| compound | symmetry | system | functional | remark | result |
|---|---|---|---|---|---|
| gaseous SiI2(CH3)2 | - | - | PBE0-D3(BJ) | - | C–H distance 1.09 Å; Si–C distance 1.86 Å; Si–I distance 2.45 Å |
| α-Al2O3 | R-3c | Ru on Al's site, net spin 2 μB at charge -3 and 1 μB at charge -4, in a metastable form at charge -3 | DFT-HSE06 | one charge is never the lowest (negative U); an unsure charge correction; one vibration describes it poorly; from an extrapolated curve; such barriers missed their lab check, and real ones can be far lower | Marcus electron-capture barrier, q = -3 0.55 eV; Marcus barrier height for hole trapping at the defect with charge -4 2.34 eV |
| transition state in the aqueous cleavage of the Ga-O bond of [Ga(OH)3-OSi(OH)3]⁻ (a cluster model of a silicate of Ga) by acid hydrolysis with H3O⁺ | - | 3 further explicit waters, etchant at 1 mol/L, hydrolysis; at this point: Ga-O breaks | B3LYP-D4/C-PCM | - | Ga–O(leaving group) distance 2.907 Å; abs(ν_imag) 156 cm-1 |
| Si2H6 adsorbed on hydroxylated wurtzite ZnO(10-10), with 3.0 terminal OH, 3.0 bridging OH and 3.0 H2O per nm² | - | coverage 0.75 per nm², intact | r2SCAN+rVV10 | - | E_def(surface) 0.01 eV; E(adsorbate in adsorbed geometry) − E(relaxed free adsorbate) 0.05 eV; E_int between the deformed adsorbate and surface -0.55 eV; nonlocal dispersion contribution to the adsorption energy -0.28 eV |
| H atom transfer from adsorbed CH3O to the Si-terminated (112) surface of tetragonal WSi2, leaving HCHO* | - | - | r2SCAN+rVV10//rev-vdW-DF2 | not checked against measurements | reaction energy with each species adsorbed separately 0.24 eV |
| GaN(10-10) fully covered by NH2 on the top Ga sites and H on the top N sites, one per site | - | reaction N-H* + Hf(NMe2)4 → N-Hf(NMe2)3* + HNMe2 (first ligand exchange), slab model with a 0.99 nm² lateral cell | ωB97M-V//r2SCAN+rVV10 | not checked against measurements | E_ads of the unreacted molecule (negative = bound) -1.29 eV; energy of the separated products relative to the separated reactants -0.96 eV; reaction energy ΔE, separated reactants → separated products, at the most favorable site found -1.04 eV; energy of reaction from isolated reactants to adsorbed products, before any product desorbs -1.32 eV; product desorption energy 0.36 eV |
| Ta vacancy (V_Ta) in amorphous Ta36Si14N50 | - | avg. over sites | DFT-r2SCAN | not checked against measurements; a learned potential made the glass; only 1 site gave a value; sites were chosen for an easy hop of the host's atom | migration barrier for a neighbouring Ta atom jumping into the vacancy 1.01 eV |
| Sc-substituted polar orthorhombic Hf0.5Zr0.5O2 with Sc on 6.25% of cation sites and 1.56% of the O sites vacant to compensate it | - | (111)-oriented film, ε = -1% (biaxial), one Hf15Zr15Sc2O63 special quasirandom structure, monodomain, x1 along the long cell axis, x3 along P referenced to fluorite | DFT-r2SCAN | not checked against measurements | elastic stiffness constant C11 388 GPa; elastic stiffness constant C22 400 GPa; elastic stiffness constant C33 401 GPa; elastic stiffness constant C23 136 GPa; elastic stiffness constant C13 121 GPa; elastic stiffness constant C12 157 GPa |